Crystal  Symmetry  System  observed  Theory  Result
CdZn4Se4S  Imm2  (100) surface  -  the study of adsorption in HSE06+D4 (starting from r2SCAN's structures)  energy of adsorption of CO from the D4-corrected HSE06 hybrid functional -0.38 eV
tetragonal Mg5Se4Te  I-4m2, No. 119  -  -  derived from HSE06, and from the study of self-trapping (r2SCAN, with the carrier's self-interaction removed), with any spin-orbit correction  calculated band gap (including any spin-orbit correction) minus the self-trapped hole level depth 2.00 eV
orthorhombic Bi2Ca3Pt  Pnma, No. 62  -  -  r2SCAN  ΔE_f -1.00 eV per atom
tetradymite (Bi2Te2S)  R-3m  -  density = 7.3 g/cm³ (tetradymite)  vdW-DF3-opt2  density ρ 7.42 g/cc; signed distance to the hull of all other phases (positive above) -13 meV/atom
Sb2Se2S  R-3m  -  -  r2SCAN+D4  shear modulus 21 GPa; Young's modulus 52 GPa
hexagonal S6SiTa3  P6_3/mcm, No. 193  spin polarization neglected  -  r2SCAN+rVV10  calculated band gap 0.00 eV
MgZr2N  R-3m  dilute Bi solute  -  r2SCAN  enthalpy of solution of Bi -1.00 eV; solution energy of Bi at the solubility limit 0.09 eV; misfit volume of Bi -2.9 Å^3
orthorhombic O7WY3  Cmcm, No. 63  (011) surface  -  r2SCAN+U  adsorption energy of atomic hydrogen on a surface anion -0.18 eV
monoclinic N4SiSnZn2  Pc, No. 7  face: (0 1 0)  -  a search for surface states (r2SCAN+rVV10)  calculated energy range of the band gap covered by surface states 1.34 eV; calculated energy by which filled surface states extend into the bandgap 0.60 eV; calculated extent of unoccupied surface states into the band gap 0.75 eV
EuNiIn5  P4/mmm  interstitial Be  -  r2SCAN  E_bind (single Be interstitial) -1.00 eV; ΔV_rel(Be_i) 14.3 Å^3; change in total magnetization of the cell upon insertion of one Be atom 0.00 μ_B
Ba3Al3N5  P-1  -  -  r2SCAN, with faces that a learned potential relaxed and DFT didn't  5 nm particle formation energy from slabs optimized with a machine learning potential rather than DFT -1.043 eV per atom
monoclinic Ga5Rh2  C2/c, No. 15  -  -  r2SCAN  ΔE_f -0.49 eV per atom